First-principles data

Compound & Space group & System & Theory & Remark & Result \\
\hline
amorphous In₂O₃ capped with amorphous HfO₂ & - & O atom (bonded to 1 O at 1.42 Å and 2 In at 2.20 to 2.22 Å; 3.6 Å from the defect's centre; 3.1 Å into the amorphous In2O3 from the interface) at an In vacancy with added 3 H (charge +6; 3.0 Å into the amorphous In2O3 from the interface) in a stack & HSE06 ΔSCF & atoms' shifts narrowly missed their lab check; one small model of the interface; includes a wider rearrangement of the stack; an unsure alignment & O 1s BE shift (reference: mean peak position inside the amorphous In₂O₃, defect absent) 2.94 eV \\
clean (1̄11) surface of monoclinic ZrO₂ & - & ordered monolayer of the phosphonic acid C6H6F9O3P (R-PO(OH)2 → RPO3H* + H*, R = 1H,1H,2H,2H-perfluorohexyl, H* on a surface anion), grafting density 2.25 molecules/nm², 1 per simulation cell & rev-vdW-DF2 & protons moved, so the layer isn't quite the equation's product & number of gauche dihedrals in the tail chains 0 per cell; number of adsorbate–surface bonds averaged over the molecules 3 per molecule; average O–Zr bond length (molecule–surface) 2.19 Å \\
H interstitial close to the Si(001)/Al₂O₃ interface & - & 7.9 Å into the Si from interface 2 (lower Si(001) face against Al₂O₃), q=+1 bonding 2 Si, q=-1 bonding 1 Si & TASK & one site in one model; its depth differs with its charge; the same calculation in HSE06 missed its lab check & (+1/-1) charge transition level above the Si VBM 0.61 eV \\
an O vacancy near the interface of Al2O3 on 4H-SiC(0001) & - & 0.8 Å into the amorphous Al2O3 from interface 1, the Si face, (0001), of 4H-SiC against Al2O3 & r2SCAN & one site in one model; one charge is only metastable; includes a wider rearrangement of the stack; the same calculation in HSE06 missed its lab check & trap energy ET − EV for the 0/-1 transition, with EV of 4H-SiC 4.24 eV \\
first intermediate on the water route, promoted by NH₃, for aqueous cleavage of the Si–O bond of Si(OSiH₃)₃–OH (cluster model of SiO₂) & - & 3 further explicit waters, etchant at 1 mol/L, associative path; at this point: adduct & B3LYP-D4/C-PCM & - & d(Si–O) for the bond to the leaving group 1.682 Å \\
amorphous In-Ga-Zn oxide (In:Ga:Zn = 1:3:6) & - & O atom (bonded to 1 In, 1 Ga and 2 Zn at 1.86 to 2.27 Å), defect-free, quenched sample 6 & r²SCAN with semicore states & such values missed their lab check; a learned potential made the glass & ¹⁷O quadrupolar coupling constant C_Q 1.65 MHz \\
gas-phase formation of GeH(OH)₃ and H₂ from GeH₂(OH)₂ and H₂O by protonolysis & - & - & transition-state theory with Eckart tunneling on r²SCAN-D4//ωB97X-D3(BJ) & the same calculation in ωB97M-V missed its lab check on rates & log10(k∞/cm³ molecule⁻¹ s⁻¹) at 100 °C -31.6; log10(k∞/cm³ molecule⁻¹ s⁻¹) at 200 °C -27.9; log10(k∞/cm³ molecule⁻¹ s⁻¹) at 300 °C -25.4; log10(k∞/cm³ molecule⁻¹ s⁻¹) at 400 °C -23.6 \\
one Sc atom filling a monovacancy 3.7 Å beneath the Rh(100) surface & - & - & RPBE on rescaled rev-vdW-DF2 geometries & the same calculation in rev-vdW-DF2 missed its lab check on pure metals & energy to replace one rhodium atom with scandium using the elemental solids as reservoirs -1.83 eV \\
Si(111) with an on-top H monolayer (one per top Si) in which Br replaces H at an areal density of 2.6 nm⁻² & - & recoil ejection of SiBr from the surface, SiBr recoiling as a unit along the outward normal, bound to the surface by 3 Si–Si bonds, its Si initially 2.25 Å below the uppermost atom, 1.15 nm² supercell at 0 K & r2SCAN & on a coarse k-mesh that may miss the band edges & calculated energy gap of the slab prior to the recoil event 1.45 eV \\
gaseous InMe(OH2) & - & name: aqua(methyl)indium & G0W0@ωB97X-D3(BJ)//ωB97X-D3(BJ) & not checked against measurements & BE of occupied level 2 (levels counted from the highest, degeneracies grouped) 11.1 eV; BE of occupied level 3 (levels counted from the highest, degeneracies grouped) 13.0 eV; BE of occupied level 4 (levels counted from the highest, degeneracies grouped) 13.1 eV; BE of occupied level 5 (levels counted from the highest, degeneracies grouped) 13.5 eV; BE of occupied level 6 (levels counted from the highest, degeneracies grouped) 15.6 eV; BE of occupied level 7 (levels counted from the highest, degeneracies grouped) 19.6 eV \\
bixbyite O₃Y₂ & - & Y vacancy next to Fe at the Y position, in the lowest-energy configuration along its migration path & PBEsol & a rival form or path lies close; not checked against measurements & ΔV_rel (q = -3, EF = EV) 4.5 Å³; relaxation volume (charge state -3, electron reservoir at the CBM) -7.8 Å³ \\
B₂Zr & No. 191 & interstitial Sn diffusion & r2SCAN & not checked against measurements; may not be converged with the cell's size; a lower path may be missing & highest saddle-point energy along the Sn diffusion path relative to bulk Sn 15.59 eV \\
MgZnO₂ (Pmc2₁) with 6.25% W substitution for Mg (1.3×10²¹ cm⁻³) & - & ordered alloy, charge-neutral dopants repeated periodically, cell at the pristine-host r2SCAN lattice, dopant site symmetry m (Cs), spin-orbit omitted & TASK on r²SCAN geometries & not checked against measurements; another form is close in energy, and other methods may prefer it & calculated average minority-spin in-gap impurity band energy relative to the VBM 3.16 eV; calculated bottom of the dopant-induced minority-spin band in the bandgap, referenced to the top of the valence band 2.92 eV; calculated energy from the top of the valence band to the top of the minority-spin impurity band within the bandgap 3.23 eV; occupied fraction of the minority-spin impurity band in the gap 100 %; proportion of the impurity-induced minority-spin gap states residing on tungsten 27 %; proportion of the impurity-induced minority-spin gap states on the tungsten atom's nearest neighbours 15 % \\
clean β-Ga₂O₃(010) slab & - & Cl atom (in Cl4Ta; bonded to Ta) of reacted TaCl5 (split into Cl4Ta (on Ga and O) and Cl (on Ga)), surface coverage 0.73 nm⁻² & r²SCAN on r²SCAN+rVV10 geometries & the surface is metastable, as it has a lower form; other products may be lower & Bader charge on Cl in the ground state -0.56 e; atoms-in-molecules (AIM) charge on Cl with the core vacancy present and its charge counted 0.10 e; Bader electron gain ΔN of the adsorbate in response to core ionization (overestimates the transferred charge) 0.36 \\
heavily Lu-doped ZnO (P6₃mc) at a doping level of 5.9×10²⁰ cm⁻³ (1.39% of Zn replaced) & - & neutral dopants arranged periodically, fixed undoped r2SCAN cell, without spin-orbit interaction & TASK on r²SCAN geometries & not checked against measurements & number of conduction-band electrons per donor 1 \\
monoclinic (P21/c) Hf0.5Zr0.5O2 with Sr on 3.12% of the cation sites and W on 3.12% of the cation sites & - & stress-free, one quasi-random Hf15Zr15SrWO64 cell & r2SCAN & not checked against measurements & relative energy (polar Pca2_1 phase = 0) -43.9 meV per formula unit \\